| crystal | symmetry | case | functional | remark | result |
|---|---|---|---|---|---|
| intermetallic Co7Pt | Fm-3m | Cu_Pt defect, 1 out of 4 | r²SCAN+rVV10 | - | electronic density of states near the Fermi level (within about 0.4 eV) 0.864 states/eV per atom; spin polarisation near the Fermi level -70.98 %; net μ_spin per cell 53.67 μB; highest spin magnetic moment among all atomic sites 1.972 μB |
| lead dioxide | Pnma | Ga_Pb defect, 1 out of 8 | DFT-HSE06 | - | electronic density of states near the Fermi level (within about 0.4 eV) 0.507 states/eV per atom |
| Hf5Sb4 (hafnium antimonide) | I4/m | - | DFT-HSE06 | - | electronic density of states near the Fermi level (within about 0.4 eV) 0.671 states/eV per atom |
| intermetallic MoAl5 | P6_322 | Sb_Al defect (site 1 of 3), 1 out of 30 | HSEsol | - | electronic density of states near the Fermi level (within about 0.4 eV) 0.182 states/eV per atom |
| Ba2LuWO6 (barium lutetium tungsten oxide) | Fm-3m | - | MS-B86bl | - | electronic density of states near the Fermi level (within about 0.4 eV) 0.307 states/eV per atom |
| Ti3MoSi4 | Cmc21 | Ge substituting for Si (site 3 of 3), 12.5% Ge | mBEEF | - | electronic density of states near the Fermi level (within about 0.4 eV) 0.560 states/eV per atom |
| AlGa3N3As | Pm | neutral V_Ga defect (site 1 of 6), 32-atom supercell | DFT-HSE06 | - | electronic density of states near the Fermi level (within about 0.4 eV) 0.097 states/eV per atom |
| intermetallic LaY3Pd12 | P4/mmm | neutral V_Pd defect (site 3 of 5), 32-atom supercell | mBEEF | - | electronic density of states near the Fermi level (within about 0.4 eV) 0.458 states/eV per atom |
| Sc7TaAg4Zn4 | I4/mmm | close pair | r²SCAN+SOC | - | electronic density of states near the Fermi level (within about 0.4 eV) 0.786 states/eV per atom |
| Sr4Zn3Ge (strontium zinc germanide) | Pmm2 | neutral V_Ge defect, 32-atom supercell | r²SCAN+D3(BJ)-ATM | - | electronic density of states near the Fermi level (within about 0.4 eV) 0.713 states/eV per atom |
| intermetallic CaNi5Al7 | Imm2 | - | DFT (LDA) | - | electronic density of states near the Fermi level (within about 0.4 eV) 0.487 states/eV per atom |
| intermetallic Hf4FePt | P4/mcc | - | DFT-PBEsol | - | electronic density of states near the Fermi level (within about 0.4 eV) 1.071 states/eV per atom; arithmetic mean of the Voigt and Reuss shear moduli 40.74 GPa; Hill-averaged Young's modulus 111.9 GPa; elastic stiffness coefficient c11 207.4 GPa; elastic stiffness coefficient c12 168.5 GPa; elastic stiffness coefficient c13 86.23 GPa |
| TaNbSi2P2 | P4mm | - | DFT-r2SCAN | - | electronic density of states near the Fermi level (within about 0.4 eV) 0.214 states/eV per atom |
| intermetallic W7Mo | Im-3m | - | DFT (LDA) | - | electronic density of states near the Fermi level (within about 0.4 eV) 0.510 states/eV per atom |
| Mg5Ag2Zn | Pbam | - | DFT-HSE06 | - | electronic density of states near the Fermi level (within about 0.4 eV) 0.259 states/eV per atom |
| intermetallic Ca2MgCu2 | P-3m1 | neutral H_i defect, 30-atom supercell | HSE12 | - | electronic density of states near the Fermi level (within about 0.4 eV) 0.504 states/eV per atom |
| intermetallic Pd5CuGa6 | C2/m | neutral Cu_Pd defect (site 3 of 3), 36-atom supercell | r²SCAN-L | doubtful: the average over energy may be far from the value at the Fermi level itself, and can even change the other way | electronic density of states near the Fermi level (within about 0.4 eV) 0.287 states/eV per atom |
| intermetallic HfV8W3 | P3m1 | neutral v_W defect (next to 3 Hf, 12 V and 1 W), 36-atom supercell | HISS | - | electronic density of states near the Fermi level (within about 0.4 eV) 0.582 states/eV per atom |
| VRh2Ga | I4/mmm | neutral V vacancy, 32-atom cell | DFT-r2SCAN | - | electronic density of states near the Fermi level (within about 0.4 eV) 0.617 states/eV per atom; net μ_spin per cell 0.000 μB; highest spin magnetic moment among all atomic sites 0.000 μB |
| Ba3Nb2S7 (barium niobium sulfide) | I4/mmm | neutral V_S defect (site 1 of 3), 24-atom supercell | rev-vdW-DF2 | doubtful: the average over energy may be far from the value at the Fermi level itself, and can even change the other way | electronic density of states near the Fermi level (within about 0.4 eV) 0.491 states/eV per atom |
| L12 Ni3Cr | - | - | DFT-r2SCAN | - | electronic density of states near the Fermi level (within about 0.4 eV) 1.157 states/eV per atom; spin polarisation near the Fermi level 64.61 %; highest spin magnetic moment among all atomic sites 2.630 μB |
| intermetallic VCr3Fe10 | Amm2 | - | DFT-r2SCAN | doubtful | electronic density of states near the Fermi level (within about 0.4 eV) 0.661 states/eV per atom; spin polarisation near the Fermi level -11.64 %; highest spin magnetic moment among all atomic sites 2.788 μB |
| Mo3TiGe7Si | Pm | - | MS-B86bl | - | electronic density of states near the Fermi level (within about 0.4 eV) 0.407 states/eV per atom |
| Ta5MoN6 | P-6 | neutral N vacancy, 36-atom cell | r²SCAN+D3(BJ) | - | electronic density of states near the Fermi level (within about 0.4 eV) 0.242 states/eV per atom |